DFT results

Sc$_4$Zn$_3$AgSn$_4$ (Imm2, No. 44); PET-OMAD-S (machine-learned potential) (remark: without LO-TO splitting); top zone-centre optical mode 240 1/cm
LiCu$_3$TiTe$_4$ (P$\bar{4}$3m, No. 215), under biaxial strain of +4.5% in the (111) plane, other dimensions fixed; HSE06 hybrid DFT (remark: without LO-TO splitting); top zone-centre optical mode 288 1/cm
Nb$_6$InSn (Pm$\bar{3}$, No. 200); GGA-PBEsol (remark: without LO-TO splitting); top zone-centre optical mode 202 1/cm
MgPb$_4$Se$_5$ (C2/m, No. 12); GGA-PBEsol (remark: without LO-TO splitting); top zone-centre optical mode 192 1/cm
Pt$_3$Pd (I4/mmm, No. 139); GGA-PBEsol (remark: without LO-TO splitting); top zone-centre optical mode 209 1/cm
Ga$_2$NSb (Pmc2$_1$, No. 26); GGA-PBEsol (remark: without LO-TO splitting); top zone-centre optical mode 557 1/cm
Mg$_2$Bi$_2$S$_4$BrCl (Cm, No. 8); MACE-MPA-0 (machine-learned potential) (remark: without LO-TO splitting); top zone-centre optical mode 327 1/cm
Cs$_2$PbBr$_2$At$_2$ (I4/mmm, No. 139), under 1.5 GPa pressure; GGA-PBEsol (remark: without LO-TO splitting); top zone-centre optical mode 136 1/cm
InGa$_3$N$_3$As (Cm, No. 8), +3% (010) biaxial strain; GGA-PBEsol (remark: without LO-TO splitting); top zone-centre optical mode 557 1/cm
Zr2InN (P63/mmc), +1.5% uniaxial strain along [0001], other dimensions held; GGA-PBEsol (remark: without LO-TO splitting); top zone-centre optical mode 520 1/cm
Zr$_2$Pt$_2$GePb (R3m, No. 160); GGA-PBEsol (remark: without LO-TO splitting); top zone-centre optical mode 230 1/cm
SOBr$_2$ (P2$_1$/m, No. 11); r²SCAN+D3(BJ)-ATM (remark: without LO-TO splitting); top zone-centre optical mode 1228 1/cm